{"compound": "gaseous LaBr2", "method": "PBE0-D3(BJ)", "La-Br distance (centre to ligand) [Å]": 2.700, "intrinsic atomic orbital charge on the central La [e]": 0.67, "Bader charge on the central La [e]": 1.36}